DFT results

[hybrid DFT (HSE06)] Ga4InBP6 (P1, no. 1), Pb substitutional on Ga (site 1 of 4), on 1 of 8 sublattice sites: calculated gap between filled and empty levels = 0.000 eV